Formula & Method & Remark & C-O separation at the saddle point for the dissociating bond [Å] & Total net Bader charge of the adsorbed species in the TS geometry [e] & Change in forward activation energy on including zero-point energy [eV] \\
\hline
the reaction OC(O)CC(O)O* → OC(O)CCO* + O* on Ir(100) & rev-vdW-DF2 & the saddle has no imaginary mode on a rigid slab & 3.32 & -1.40 & -0.06 \\